HSE12+SOC run on Y2PbTe4 (space group C2/m), (001) surface, 13.6 Å film finished: calculated Eg (direct) = 1.132 eV
r²SCAN run on MgTiZn (space group P4/nmm), Mg-site In, 1 in 8 finished: lattice parameter a = 3.197 angstrom, length of lattice vector c = 10.29 angstrom, mean dopant-site bond length (CN = 13) = 3.097 angstrom, change in cell volume per atom = 0.226 %
HSE run on ScRuSi (space group P-62m) (remark: doubtful: it includes the strain energy of another functional's geometry) finished: formation energy from the elements = -1.1 eV/atom
r²SCAN run on La₂Pd₃NiGa₂ (space group P3m1), La-site Hf (14-fold site), 1 in 8 finished: DOS within ~0.4 eV of EF = 0.554 states/eV per atom
SevenNet-l3i5 (machine-learned potential) run on SrBi₂ZrO₆ (space group R3) (remark: doubtful: the cell is unstable against strain in DFT) finished: K0 = 78 GPa
GGA-PBEsol run on Na4Cd4As3P (space group P-43m) finished: K0 = 46 GPa
AM05 run on Sr2TiSnO6 (space group Fm-3m) finished: arithmetic mean of the Voigt and Reuss shear moduli = 103.8 GPa, isotropic Young's modulus in the Voigt–Reuss–Hill (VRH) scheme = 257.9 GPa, Poisson's ratio νH in the Hill approximation = 0.242, polycrystalline longitudinal sound velocity = 7.326 km s⁻¹, isotropic aggregate VS = 4.271 km s⁻¹, Debye temperature (elastic) = 603.3 K
GGA-PBEsol run on Pt₅Cu (space group P4/mmm), (110) facet, 3.9 Å film finished: γ_surf = 2.2 J/m²